r2SCAN+rVV10 run on CaTiO2(OH)2 (Fdd2) finished: density = 3.40 g/cm³, energy above competing phases = 70 meV/atom, cohesive energy = 5.43 eV/atom
r2SCAN run on LuMnFeO₄ (P2/m, #10) finished: largest atomic moment = 3.84 μB, magnetisation = 0.00 T, lead of parallel spins over the best other order = -222 meV per magnetic atom